{"formula": "F diffusion along the coincidence interface of Rh(111) with Al-terminated α-Al2O3(0001)", "case": "matched at 3:1 surface cells, rotated by 30°, Al2O3 strained by -2.2% and -2.2%", "xc": "DFT-PBEsol", "remark": "the same calculation in r2SCAN missed its lab check; an idealized interface; some host atoms leave their sites in the lowest form; the cell's two interfaces act on each other across the thin layer", "energy of the interstitial F above the most stable state of F there [eV]": 1.70}